MS2 predicts that neutral V_{Cd} (next to 4 Se) in ordered CdSe0.5S0.5 [P-4m2] (24-atom supercell, referenced to the pure elements) (remark: doubtful: it includes the strain energy of another functional's geometry) has an energy of formation of 3.4 eV.
PET-OMat-S (machine-learned potential) predicts that a neutral Ru-on-Ir antisite (site 2 of 2) in TiRuIr2O8 [Pmmm] (24-atom cell, from the pure elements) has an energy of formation of -0.8 eV.
PBE+D3(BJ) gives a neutral O interstitial in Se [P3121] (27-atom cell, from the pure elements) an energy of formation of 0.1 eV.
MACE-MPA-0+D3(BJ) (machine-learned potential) gives neutral Te_{Se} (site 7 of 7) in ordered WSe1.75Te0.25 [Pm] (24-atom supercell, referenced to the pure elements) an energy of formation of 0.8 eV.
PET-MAD-S 1.6 (machine-learned potential) gives neutral V_{Ge} (4-fold site) in ordered Ge1.5Si1.5N4 [R-3m] (28-atom supercell, referenced to the pure elements) an energy of formation of 8.7 eV.
PET-OMAD-S (machine-learned potential) predicts that a neutral Ta vacancy (site 2 of 3) in ZrTa5C6 [P-3m1] (36-atom cell, from the pure elements) has an energy of formation of 4.7 eV.
DFT-LDA gives a neutral Ti-on-Te antisite (next to 2 Ti and 1 Zr) in ZrTi2SnTe8 [P2/m] (24-atom cell, from the pure elements) (remark: doubtful: it includes the strain energy of another functional's geometry) an energy of formation of 2.2 eV.
PET-OMAD-S+D3(BJ) (machine-learned potential) gives neutral V_{S} (site 2 of 2) in Zn2Hg2S3Se [Pmm2] (32-atom supercell, referenced to the pure elements) an energy of formation of 1.8 eV.
r2SCAN meta-GGA gives a neutral Ca vacancy in C15 CaAl2 [Fd-3m] (24-atom cell, Al-rich) (remark: doubtful) an energy of formation of 1.2 eV.
r2SCAN meta-GGA gives neutral V_{N} in alpha-LiH2N (32-atom supercell, referenced to the pure elements) (remark: doubtful: it includes the strain energy of another functional's geometry) an energy of formation of 3.4 eV.
r²SCAN+SOC predicts that a neutral Cu vacancy in ThCu2H2 [P6/mmm] (30-atom cell, from the pure elements) (remark: doubtful: it includes the strain energy of another functional's geometry) has an energy of formation of 0.6 eV.
GGA-PBEsol gives neutral Zr_{i} in face-centered cubic Zr (27-atom supercell, referenced to the pure elements) an energy of formation of 4.2 eV.
GGA-PBEsol predicts that neutral V_{Ag} (4-fold site) in LiAg3O2 [Ibam] (24-atom supercell, referenced to the pure elements) has an energy of formation of 1.1 eV.
r2SCAN meta-GGA gives neutral Sb_{i} in pyrite-type PtSb2 [Pa-3] (48-atom host supercell, Sb-rich regime) an energy of formation of 4.6 eV.
PET-OMat-S (machine-learned potential) gives neutral V_{Te} (site 1 of 4) in ordered InTe0.5Se0.5 [P1] (32-atom supercell, referenced to the pure elements) (remark: doubtful: it includes the strain energy of another functional's geometry) an energy of formation of 1.2 eV.
MACE-MPA-0 (machine-learned potential) gives neutral V_{Cd} in PbCdBr4 [P2/m] (24-atom supercell, referenced to the pure elements) (remark: doubtful: it includes the strain energy of another functional's geometry) an energy of formation of 2.9 eV.
r2SCAN meta-GGA gives neutral V_{Si} (site 2 of 3) in ordered Zr0.25Ti0.75Si [Cmc21] (32-atom supercell, referenced to the pure elements) an energy of formation of 2.8 eV.
RPBE predicts that a neutral C-on-Ge antisite (site 1 of 2) in Si3CGe2 [P3m1] (24-atom cell, from the pure elements) (remark: doubtful: it includes the strain energy of another functional's geometry) has an energy of formation of -0.4 eV.
GGA-PBE predicts that a neutral Li vacancy in Li6VCl8 [Fm-3m] (30-atom cell, from the pure elements) (remark: doubtful: it includes the strain energy of another functional's geometry) has an energy of formation of 2.2 eV.
GGA-PBEsol predicts that neutral N_{i} in ordered Sn1.5Ge1.5N4 [R-3m] (28-atom supercell, referenced to the pure elements) has an energy of formation of 3.3 eV.
MS2 gives a neutral Cd-on-Sn antisite (site 2 of 2) in Cd2Sn3O8 [C2/m] (26-atom cell, from the pure elements) (remark: doubtful: it includes the strain energy of another functional's geometry) an energy of formation of 5.1 eV.
GGA-PBE gives neutral O_{i} in PdNi3Si4 [P21/m] (32-atom supercell, referenced to the pure elements) an energy of formation of 0.8 eV.
GGA-PBEsol gives neutral V_{Mg} in MgCdZn2O4 [P3m1] (32-atom supercell, referenced to the pure elements) an energy of formation of 8.2 eV.
GGA-PBE predicts that neutral V_{Ga} in InGaMgO4 [R3m] (28-atom supercell, referenced to the pure elements) has an energy of formation of 8.6 eV.